## amorphous oxide with a metal composition of In:Ga:Zn = 2:1:2, O atom (bonded to 2 In and 2 Zn; 3.78 Å from the defect) at interstitial H (charge -1; as a hydroxyl; nearest metals In at 2.6 Å, In at 2.6 Å, Zn at 2.8 Å, In at 2.9 Å and Zn at 3.1 Å)
LAK on r²SCAN geometries results
remark: such values missed their lab check; a learned potential made the glass; it may ionize in a larger cell; metals trap two of the electrons, and in HSE06 such forms are almost never as stable as charge +1
quadrupole coupling C_Q of ¹⁷O: 1.54 MHz